HoRh (111) deposited on BaHfN$_{2}$ (001)
functional: r2SCAN+rVV10 with HSE06 band edges
remark: this method failed a lab check: a barrier's change between two metals on one substrate; 4f levels left out
electron barrier height: 0.66 eV
hole barrier height: 1.48 eV

film of Ir$_{2}$Si on Si (111), with segregated Sr
functional: r²SCAN
γ$_{int}$: -0.66 J/m²

Pnma Ir3Si4(100) on Pa-3 PdAs2(100)
functional: r2SCAN+rVV10
W$_{sep}$: 2.13 J/m²
d$_{min}$ (film–substrate): 2.29 Å
contact potential across the interface: -0.66 eV

Mo$_{3}$B$_{2}$ (100) with a Rh$_{2}$P (100) overlayer
functional: r2SCAN+rVV10
W$_{sep}$: 5.22 J/m²
d$_{min}$ (film–substrate): 2.09 Å
contact potential across the interface: 0.10 eV